We ran PBEsol on antifluorite Rb2O in Fm-3m and found that its ν (Hill average) is 0.337, its longitudinal wave velocity of the polycrystalline aggregate is 3.135 km/s, its shear sound speed (polycrystalline) is 1.555 km/s and its θD from elastic constants is 177.6 K. We ran PET-OMAD-S+D3(BJ) (machine-learned potential) on InAlPAs in P3m1 (+1.5% [1-100] uniaxial strain) and found that its energy relative to the unstrained structure is 1.355 meV atom⁻¹ and its uniaxial stress σ (positive in tension) is 1.244 GPa. We ran r2SCAN+rVV10 on Pd5Ag in P4/mmm and found that its average DOS within approximately ±0.2 eV of the Fermi level is 1.615 states/eV per atom. When Sr2CoZnO2Te2 in P3m1 is calculated with PBEsol, the formation energy per atom is -1.5 eV/atom. We ran LDA on SnPbCd2Br4I4 in P-1 ((100)-plane biaxial strain: +2.25%) and found that its CBM effective mass is 0.34 m0. We ran r²SCAN on Sc3Sn3Si2 in P-62m (under +3.6% shear between [1-100] and [11-20]) and found that its mean distance to the closest neighbouring atom is 2.763 Å, its distance from scandium to the closest atom in its first coordination shell is 2.862 Å and its longest Sc–neighbour distance in the first coordination sphere is 3.208 Å. We ran rev-vdW-DF2 on CrSCl in P3m1 and found that its atomic volume is 19 A^3/atom. We ran PBEsol on Pd3Sb2 in Ibam and found that its bulk modulus is 127 GPa. We ran HISS on Cu4Zn3 in Immm and found that its calculated band gap is 0.0 eV. When C4H6I2N2Zn in Cmcm (pressurized to 2 GPa) is calculated with HSE06+D3, the calculated band gap is 4.9 eV. When Ti3RuCoCu in I4/mmm (I4/mmm site ordering, fraction of unlike pairs = 100%) is calculated with r²SCAN, the average DOS within approximately ±0.4 eV of the Fermi level is 0.750 states/eV per atom, the spin polarization near EF is 20.02 % and the largest single-site spin moment (m_max) is 1.294 μ_B. We ran HSE06+D3 on C14H4Br10 in P-1 (pressurized to 1 GPa) and found that its longest H–neighbour distance in the first coordination sphere is 1.090 Å and its ΔV/V0 is -9.086 %.